ScF3(100) at its fivefold site, top Sc atom (originally bonded to 5 F) carrying 3 Cl (the surface has 3 F fewer), 1.62 nm² cell by r2SCAN+rVV10 (remark: a state may be metastable) → Bader charge of the Sc atom 2.19 e, total Bader charge of the ligands -2.14 e, outward displacement of the Sc atom 0.07 Å, length of the Sc atom's shortest bond to the surface 1.97 Å, number of the Sc atom's remaining bonds to the surface 3